Calculated properties

When interstitial H in half-Heusler TiPtSn (space group F-43m) is calculated with r²SCAN+rVV10, against HSE06's band edges, the donor energy level below the bottom of the conduction band is 0.47 eV, the acceptor level above the VBM is 0.86 eV, the deepest defect level measured from the nearest band edge is 0.47 eV and the formation energy of H_i⁺ at the VBM is 0.96 eV.
When nickel on the copper site in LiCu3HfTeS3 (space group R3m, #160) is calculated with r²SCAN, against HSE06's band edges, the donor energy level below the bottom of the conduction band is 1.93 eV, the dopant acceptor level above the VBM is 1.59 eV and the deepest defect level measured from the nearest band edge is 0.91 eV.
We ran r²SCAN, against HSE06's band edges on the hydrogen interstitial in CuZn2GaTe4 (space group Pmn21, #31) and found that its donor energy level below the bottom of the conduction band is 1.02 eV, its acceptor level above the VBM is 0.73 eV, its deepest defect level measured from the nearest band edge is 0.73 eV and its formation energy of H_i⁺ at the VBM is 1.27 eV.
When phosphorus on the sulfur site in Tl2CdSiS4 (space group I-42m, #121) is calculated with r²SCAN, against HSE06's band edges, the donor energy level below the bottom of the conduction band is 0.96 eV, the dopant acceptor level above the VBM is 0.86 eV and the deepest defect level measured from the nearest band edge is 0.81 eV.
When P on S's site in LiZn2AlS4 (space group Pmn21) is calculated with r²SCAN, against HSE06's band edges, the donor energy level below the bottom of the conduction band is 3.65 eV, the acceptor level above the VBM is 1.78 eV, the deepest defect level measured from the nearest band edge is 1.78 eV, the acceptor-related emission peak energy is 1.78 eV and the classical barrier for nonradiative carrier capture is 1.28 eV.
We ran r²SCAN+rVV10, against HSE06's band edges on the hydrogen interstitial in π-phase SnSe and found that its donor energy level below the bottom of the conduction band is 0.68 eV, its acceptor level above the VBM is 0.93 eV, its deepest defect level measured from the nearest band edge is 0.68 eV and its formation energy of H_i⁺ at the VBM is 0.73 eV.
When interstitial H in Al2SbAs (space group R3m) is calculated with r²SCAN+rVV10, against HSE06's band edges, the donor energy level below the bottom of the conduction band is 0.89 eV, the acceptor level above the VBM is 0.29 eV, the deepest defect level measured from the nearest band edge is 0.29 eV and the formation energy of H_i⁺ at the VBM is 1.54 eV.
When gallium on the germanium site in GeO (space group P212121, #19) is calculated with r²SCAN, against HSE06's band edges, the donor energy level below the bottom of the conduction band is 1.41 eV, the deepest defect level measured from the nearest band edge is 0.60 eV and the dopant acceptor level above the VBM is 0.60 eV.
We ran r²SCAN+rVV10, against HSE06's band edges on interstitial H in Ca2SnTe3 (space group P-3m1) and found that its donor energy level below the bottom of the conduction band is 1.31 eV, its acceptor level above the VBM is 0.45 eV, its deepest defect level measured from the nearest band edge is 0.45 eV and its formation energy of H_i⁺ at the VBM is 1.55 eV.
When antimony on the sulfur site in CaZnS2 (space group P63mc, #186) is calculated with r²SCAN, against HSE06's band edges, the donor energy level below the bottom of the conduction band is 1.93 eV and the ionisation energy EA of the antimony acceptor measured from the valence-band edge is 1.45 eV.
We ran r²SCAN+rVV10, against HSE06's band edges on interstitial H in GaTe (space group R3m) and found that its donor energy level below the bottom of the conduction band is 0.78 eV, its acceptor level above the VBM is 0.20 eV, its deepest defect level measured from the nearest band edge is 0.20 eV and its formation energy of H_i⁺ at the VBM is 1.51 eV.
When the hydrogen interstitial in B3As2P (space group Cc, #9) is calculated with r²SCAN, against HSE06's band edges, the donor energy level below the bottom of the conduction band is 1.14 eV, the deepest defect level measured from the nearest band edge is 0.70 eV, the acceptor level above the VBM is 1.31 eV and the formation energy of H_i⁺ at the VBM is 2.25 eV.
We ran r²SCAN, against HSE06's band edges on F on O's site in LiNbO3-type MgTiO3 (space group R3c) and found that its donor energy level below the bottom of the conduction band is 1.02 eV and its deepest defect level measured from the nearest band edge is 1.02 eV.
When the hydrogen interstitial in ReGaSi (space group Fdd2, #43) is calculated with a hydrogen-like model (on r²SCAN+rVV10's band mass) (remark: a hydrogen-like estimate), the donor energy level below the bottom of the conduction band is 0.00 eV and the deepest defect level measured from the nearest band edge is 0.00 eV.
When the hydrogen interstitial in InGa2AlAs4 (space group Pmn21, #31) is calculated with r²SCAN+rVV10, against HSE06's band edges, the donor energy level below the bottom of the conduction band is 0.77 eV, the acceptor level above the VBM is 0.65 eV, the deepest defect level measured from the nearest band edge is 0.65 eV and the formation energy of H_i⁺ at the VBM is 1.37 eV.
We ran r²SCAN+rVV10, against HSE06's band edges on the hydrogen interstitial in KAgSnTe2 (space group Pnma, #62) and found that its donor energy level below the bottom of the conduction band is 0.79 eV, its acceptor level above the VBM is 0.65 eV, its deepest defect level measured from the nearest band edge is 0.65 eV and its formation energy of H_i⁺ at the VBM is 0.95 eV.
When the hydrogen interstitial in AgZn2AlTe4 (space group I-42m, #121) is calculated with r²SCAN+rVV10, against HSE06's band edges, the donor energy level below the bottom of the conduction band is 1.18 eV, the acceptor level above the VBM is 0.89 eV and the deepest defect level measured from the nearest band edge is 0.89 eV.
We ran r²SCAN, against HSE06's band edges on nickel on the zirconium site in ZnAl2ZrN4 (space group Pc, #7) and found that its donor energy level below the bottom of the conduction band is 3.44 eV, its acceptor level above the VBM is 1.05 eV and its deepest-level depth for Ni is 1.48 eV.
We ran r²SCAN, against HSE06's band edges on interstitial H in Ag3TaTe2Se2 (space group Cmm2) and found that its donor energy level below the bottom of the conduction band is 1.39 eV, its acceptor level above the VBM is 0.76 eV, its deepest defect level measured from the nearest band edge is 0.76 eV and its formation energy of H_i⁺ at the VBM is 1.52 eV.
When the hydrogen interstitial in AgAlSi2As4 (space group I-4, #82) is calculated with r²SCAN, against HSE06's band edges, the donor energy level below the bottom of the conduction band is 0.59 eV, the acceptor level above the VBM is 0.84 eV, the deepest defect level measured from the nearest band edge is 0.59 eV and the formation energy of interstitial H⁺ with the Fermi level at the valence band maximum (H2 gas reference) is 0.95 eV.
We ran r²SCAN+rVV10, against HSE06's band edges on interstitial H in K3SbO (space group Cm) and found that its donor energy level below the bottom of the conduction band is 1.00 eV, its acceptor level above the VBM is 0.66 eV, its deepest defect level measured from the nearest band edge is 0.66 eV and its formation energy of H_i⁺ at the VBM is 0.37 eV.
When the fluorine interstitial in MgZn3O4 (space group Cm, #8) is calculated with r²SCAN, against HSE06's band edges, the donor energy level below the bottom of the conduction band is 2.01 eV, the deepest defect level measured from the nearest band edge is 1.06 eV and the acceptor level above the VBM is 1.06 eV.
We ran r²SCAN, against HSE06's band edges on interstitial H in LiCuZnTe2 (space group R3m) and found that its donor energy level below the bottom of the conduction band is 1.15 eV, its acceptor level above the VBM is 0.57 eV, its deepest defect level measured from the nearest band edge is 0.57 eV and its formation energy of interstitial H⁺ with the Fermi level at the valence band maximum (H2 gas reference) is 1.64 eV.
When the chlorine interstitial in ZnSiN2 (space group P-42c, #112) is calculated with r²SCAN, against HSE06's band edges, the donor energy level below the bottom of the conduction band is 1.47 eV, the acceptor level above the VBM is 2.68 eV and the deepest defect level measured from the nearest band edge is 1.47 eV.